At the harmonic transition-state theory on optB88-vdW//rev-vdW-DF2 level, the reaction Ru(PhEt)(chd)* → Ru(cyclo[CH2CHCHCHCHCH])(PhEt)* + H* on Ru(10-15) precovered with 1.2 PhEt per nm² (1.69 nm² cell, PhEt: ethylbenzene, chd: 1,3-cyclohexadiene) (remark: the same calculation in rev-vdW-DF2 missed its lab check on clean surfaces' barriers; an adsorbate's ring lies on the surface, and has nearly left its metal; may be too fast, as any rise to the separated fragments isn't counted) shows a log10 k$_{f}$(200 °C) in s⁻¹ of 9.2, a log10 k$_{f}$(300 °C) in s⁻¹ of 9.9 and a log10 k$_{f}$(400 °C) in s⁻¹ of 10.4.
At the DFT (r2SCAN) level, (Zn, Sn) co-doped layered hexagonal GaN with 12.5% Zn and 12.5% Sn on the cation sites, layers held flat (stress-free, one quasi-random Ga36Zn6Sn6N48 cell) (remark: not checked against measurements) shows an energy relative to the wurtzite-type (B4) structure of 405.3 meV per formula unit.